DFT (r2SCAN) gives TaReSi (P-62m) an interband imaginary permittivity ε″ at 3 eV of 22 and an interband imaginary permittivity ε″ at 5 eV of 13. DFT (r2SCAN) predicts that TiWCr2 (Fm-3m) has an interband imaginary permittivity ε″ at 3 eV of 30 and an interband imaginary permittivity ε″ at 5 eV of 15. DFT (r2SCAN) gives Ti2RhAl (I4/mmm) an interband imaginary permittivity ε″ at 3 eV of 17 and an interband imaginary permittivity ε″ at 5 eV of 9.8. DFT (r2SCAN) predicts that Ti5Ru6As (Immm) has an interband imaginary permittivity ε″ at 0.5 eV of 24, an interband imaginary permittivity ε″ at 0.75 eV of 15, an interband imaginary permittivity ε″ at 1 eV of 16, an interband imaginary permittivity ε″ at 1.25 eV of 20, an interband imaginary permittivity ε″ at 1.5 eV of 37 and an interband imaginary permittivity ε″ at 2 eV of 33. DFT (r2SCAN) gives PtCuAl2 (Fm-3m) an interband imaginary permittivity ε″ at 3 eV of 13 and an interband imaginary permittivity ε″ at 5 eV of 6.8. DFT (r2SCAN) gives Y2Pd5Ga (I4mm) an interband imaginary permittivity ε″ at 3 eV of 12 and an interband imaginary permittivity ε″ at 5 eV of 7.7. DFT (r2SCAN) gives Ta4W3Mo4 (C2/m) an interband imaginary permittivity ε″ at 3 eV of 21 and an interband imaginary permittivity ε″ at 5 eV of 19. DFT (r2SCAN) gives ZrPt6In (P4/mmm) an interband imaginary permittivity ε″ at 3 eV of 20 and an interband imaginary permittivity ε″ at 5 eV of 9.0. DFT (r2SCAN) gives Pd3Au3Zn2 (P-62m) an interband imaginary permittivity ε″ at 0.5 eV of 64, an interband imaginary permittivity ε″ at 0.75 eV of 33, an interband imaginary permittivity ε″ at 1 eV of 17, an interband imaginary permittivity ε″ at 1.25 eV of 15, an interband imaginary permittivity ε″ at 1.5 eV of 16 and an interband imaginary permittivity ε″ at 2 eV of 16. DFT (r2SCAN) predicts that NiPd2Zn4 (I4/mmm) has an interband imaginary permittivity ε″ at 3 eV of 8.4 and an interband imaginary permittivity ε″ at 5 eV of 5.7. DFT (r2SCAN) predicts that TbRhIn5 (P4/mmm) has an interband imaginary permittivity ε″ at 0.5 eV of 33, an interband imaginary permittivity ε″ at 0.75 eV of 32, an interband imaginary permittivity ε″ at 1 eV of 29, an interband imaginary permittivity ε″ at 1.25 eV of 24, an interband imaginary permittivity ε″ at 1.5 eV of 25 and an interband imaginary permittivity ε″ at 2 eV of 25. DFT (r2SCAN) predicts that Ge5Se4S (C2/m) has an interband imaginary permittivity ε″ at 0.5 eV of 8.3, an interband imaginary permittivity ε″ at 0.75 eV of 15, an interband imaginary permittivity ε″ at 1 eV of 23, an interband imaginary permittivity ε″ at 1.25 eV of 37, an interband imaginary permittivity ε″ at 1.5 eV of 51 and an interband imaginary permittivity ε″ at 2 eV of 61. DFT (r2SCAN) predicts that MnRh3Al2 (P4/mmm) has an interband imaginary permittivity ε″ at 3 eV of 11 and an interband imaginary permittivity ε″ at 5 eV of 7.1. DFT (r2SCAN) predicts that Ba5SrZn6 (Cmmm) has an interband imaginary permittivity ε″ at 3 eV of 3.1 and an interband imaginary permittivity ε″ at 5 eV of 3.0. DFT (r2SCAN) gives NbRh4Al5 (P4/mmm) an interband imaginary permittivity ε″ at 0.5 eV of 51, an interband imaginary permittivity ε″ at 0.75 eV of 31, an interband imaginary permittivity ε″ at 1 eV of 29, an interband imaginary permittivity ε″ at 1.25 eV of 28, an interband imaginary permittivity ε″ at 1.5 eV of 24 and an interband imaginary permittivity ε″ at 2 eV of 17. DFT (r2SCAN) gives HfRuPtCu (Pmmm) an interband imaginary permittivity ε″ at 3 eV of 26 and an interband imaginary permittivity ε″ at 5 eV of 11. DFT (r2SCAN) predicts that Ag4Au3 (Immm) has an interband imaginary permittivity ε″ at 0.5 eV of 52, an interband imaginary permittivity ε″ at 0.75 eV of 29, an interband imaginary permittivity ε″ at 1 eV of 12, an interband imaginary permittivity ε″ at 1.25 eV of 6.1, an interband imaginary permittivity ε″ at 1.5 eV of 3.6 and an interband imaginary permittivity ε″ at 2 eV of 1.4. DFT (r2SCAN) predicts that Sr3Pd4Al7 (C2/m) has an interband imaginary permittivity ε″ at 3 eV of 8.6 and an interband imaginary permittivity ε″ at 5 eV of 4.7. DFT (r2SCAN) predicts that Ba2Cu6P3 (P-62m) has an interband imaginary permittivity ε″ at 0.5 eV of 5.3, an interband imaginary permittivity ε″ at 0.75 eV of 4.8, an interband imaginary permittivity ε″ at 1 eV of 8.1, an interband imaginary permittivity ε″ at 1.25 eV of 7.3, an interband imaginary permittivity ε″ at 1.5 eV of 9.9 and an interband imaginary permittivity ε″ at 2 eV of 13. DFT (r2SCAN) gives TiPdAuIn (F-43m) an interband imaginary permittivity ε″ at 3 eV of 18 and an interband imaginary permittivity ε″ at 5 eV of 9.4. DFT (r2SCAN) predicts that TiNi5Ge (P4/mmm) has an interband imaginary permittivity ε″ at 3 eV of 16 and an interband imaginary permittivity ε″ at 5 eV of 8.3. DFT (r2SCAN) predicts that W5Cr (Cmmm) has an interband imaginary permittivity ε″ at 0.5 eV of 99, an interband imaginary permittivity ε″ at 0.75 eV of 57, an interband imaginary permittivity ε″ at 1 eV of 33, an interband imaginary permittivity ε″ at 1.25 eV of 28, an interband imaginary permittivity ε″ at 1.5 eV of 29 and an interband imaginary permittivity ε″ at 2 eV of 24. DFT (r2SCAN) gives La2ZrPd9 (P4/mmm) an interband imaginary permittivity ε″ at 0.5 eV of 21, an interband imaginary permittivity ε″ at 0.75 eV of 6.3, an interband imaginary permittivity ε″ at 1 eV of 3.2, an interband imaginary permittivity ε″ at 1.25 eV of 3.1, an interband imaginary permittivity ε″ at 1.5 eV of 5.0 and an interband imaginary permittivity ε″ at 2 eV of 27. DFT (r2SCAN) gives MnIrPtGa (I-4m2) an interband imaginary permittivity ε″ at 0.5 eV of 4.4, an interband imaginary permittivity ε″ at 0.75 eV of 13, an interband imaginary permittivity ε″ at 1 eV of 44, an interband imaginary permittivity ε″ at 1.25 eV of 50, an interband imaginary permittivity ε″ at 1.5 eV of 30 and an interband imaginary permittivity ε″ at 2 eV of 30.